lanthanum rhenium oxide La₂ReO₅ (space group No. 87) by r2SCAN+rVV10 -> magnetic moment 0.00 μ_B/atom
Ca-Rh-Zn compound Ca₂RhZn₆ (space group No. 166) by r2SCAN -> magnetic moment 0.00 μ_B/atom
IrCu (space group P4/nmm) by r2SCAN -> magnetic moment 0.00 μ_B/atom
CoMnN2 (space group R3m) by r2SCAN -> magnetic moment 0.00 μ_B/atom
hexagonal ZnIn₂S₄ (space group No. 164) by r2SCAN+rVV10 -> magnetic moment 0.00 μ_B/atom
manganese gallium nitride Mn₇GaN (space group No. 99) by r2SCAN (remark: the magnetic order is undecided) -> magnetic moment 0.37 μ_B/atom
scandium zirconium nitride Sc₃Zr₂N₄ (space group No. 166) by r2SCAN -> magnetic moment 0.00 μ_B/atom
Ni-Pt-Ga compound Ni₂PtGa (space group No. 123) by r2SCAN -> magnetic moment 0.24 μ_B/atom